Simulation summary

We ran r2SCAN ΔSCF on a vacancy of S next to a vacancy of W in 2H-WS2 (space group P63/mmc) (2H polytype, at the measured lattice, charge 0, atom: W with 5 S at 2.28 to 2.42 Å, 2.3 Å from the defect) (remark: such values missed their lab check, which had only other elements; less sure, as charge may have moved towards the hole) and found that its W 4f binding energy shift with respect to the pristine bulk is 0.09 eV and its final-state contribution to the W 4f core-level shift relative to the perfect crystal is -0.15 eV.
When N replacing Se in 2H-tungsten diselenide (space group P6_3/mmc) (2H polytype, at the measured lattice, charge -1, atom: W with 1 N at 2.02 Å and 5 Se at 2.54 to 2.55 Å, 2.0 Å from the defect) is calculated with r2SCAN ΔSCF (remark: such values missed their lab check, which had only other elements), the W 4f binding energy shift with respect to the pristine bulk is -0.28 eV, the initial-state term of ΔEB(W 4f) (defective minus perfect crystal) is -0.32 eV and the final-state contribution to the W 4f core-level shift relative to the perfect crystal is 0.04 eV.
We ran r2SCAN ΔSCF on a W atom (bonded to 2 O at 2.04 to 2.21 Å, 1 N at 2.14 Å and 6 W at 2.69 to 3.25 Å; bonded to the added N; in the electrode's outer plane) at N on O's site (1.7 Å into the monoclinic HfO2(010) from the electrode's outer plane) in a stack of monoclinic HfO2(010) between W(110) electrodes with 5.6 more O per nm² (remark: atoms' shifts narrowly missed their lab check; one small model of the interface) and found that its change in the same atom's W 4f binding energy on introducing the defect is 0.07 eV.
We ran LAK ΔSCF on r2SCAN geometries on a W atom (bonded to 1 H at 1.97 Å, 2 O at 2.00 to 2.60 Å and 6 W at 2.68 to 3.29 Å; bonded to the added H; in the electrode's outer plane that the polarization points towards) at H on O's site (1.1 Å outside the electrode's outer plane that the polarization points towards) in a stack of W(001)/o-Hf0.5Zr0.5O2/W(001) capacitor with an excess of 6.0 O/nm² (remark: atoms' shifts narrowly missed their lab check; one small model of the interface; the stack has a lower, rebuilt form; includes a wider rearrangement of the stack) and found that its change in the same atom's W 4f binding energy on introducing the defect is 0.04 eV.